| formula | space group | case | method | remark | result |
|---|---|---|---|---|---|
| PtPdAgSi | P4mm | - | LDA | - | heat of formation -0.4 eV atom⁻¹ |
| Cd2TiO4 | C2/m | - | r2SCAN | - | ⟨d⟩ from the Ti site to its 6 NNs 1.993 Å |
| V5NbC2N4 | Amm2 | - | HSEsol | - | mean density of states in a window of roughly ±0.4 eV centred on EF 0.233 states/eV per atom |
| CaMn2As2 | P-3m1 | under biaxial strain of +3% in the (0001) plane, other dimensions fixed | LDA | not the ground state | mean density of states in a window of roughly ±0.2 eV centred on EF 1.197 states/eV per atom; spin polarization near EF -40.79 %; largest single-site spin moment (m_max) 3.878 μB |
| TiNiCuAl | F-43m | under biaxial strain of -1% in the (001) plane | PBEsol | - | lowest zone-center optical phonon frequency (negative if imaginary) 133.3 cm⁻¹ |
| Si4GeSn3 | R3m | -2% biaxial strain in the (0001) plane | PBEsol | without LO-TO splitting | highest-frequency Γ mode without LO–TO splitting 441 cm⁻¹ |
| SnBiO2I | I4mm | - | HSE06 | - | effective mass of electrons 0.26 m₀ |
| Ag2CdSiS2Te2 | Fmm2 | - | HSE06 | - | heat of formation -0.4 eV atom⁻¹ |